Compound & Space group & Case & Theory & Strong optical absorption onset E$_{onset}$ at 10 μm⁻¹ [eV] & Reflectivity R(λ = 589 nm) [%] & Refractive index n (λ = 589 nm) & Optical constant k at λ = 589 nm & Refractive index n (λ = 193 nm) & Optical constant k at λ = 193 nm \\
\hline
BeCu$_{2}$GeS$_{4}$ & I$\bar{4}$, #82 & biaxial ε$_{∥}$ = -0.5%, (001) plane & r2SCAN & 2.010 & 33.70 & 3.575 & 0.799 & 2.305 & 1.288 \\